Simulation summary

BeH2O2 in P2_12_12_1, #19 by HSE06 => computed maximum gap around the Fermi energy 7.513 eV, computed HOMO-LUMO gap 7.513 eV
TlF in Pmmn, (010) surface, 4.4 Å film by r²SCAN => specific surface energy 0.2 J m⁻²